Computed values

## MgCaPH [R$\bar{3}$m], -1% (11$\bar{2}$0) biaxial strain
TASK results
computed energy band gap: 2.4 eV

## Ag$_{3}$Ca$_{2}$ [Immm]
PBEsol results
computed energy band gap: 0.0 eV

## Al$_{3}$B$_{2}$As$_{5}$ [R3m]
PBEsol+SOC results
computed energy band gap: 0.4 eV

## VHf$_{3}$CN$_{2}$ [I4mm]
PBEsol results
computed energy band gap: 0.0 eV

## AlCu$_{2}$Y$_{3}$ [P4/mmm]
WC results
computed energy band gap: 0.0 eV

## CdZr$_{2}$C [P6$_{3}$/mmc]
HSE06 results
computed energy band gap: 0.0 eV

## In$_{3}$Al$_{3}$Ni$_{2}$Co$_{4}$ [I4/mmm]
AM05 results
computed energy band gap: 0.0 eV

## PbCaSSe [R3m]
HSE06 results
computed energy band gap: 2.2 eV